regular O atom (as a self-trapping site) near the interface of amorphous HfO2 on amorphous InGaZn4O7, at a depth of 2.3 Å in amorphous InGaZn4O7 from interface 2, with 1 Ga, 1 In and 1 Zn nearest neighbors / HSE06 hybrid DFT (remark: one site in one model; shallow levels aren't counted; a stable charge may be missing) / stable charge state across the a-InGaZn4O7 band gap: 0.00 e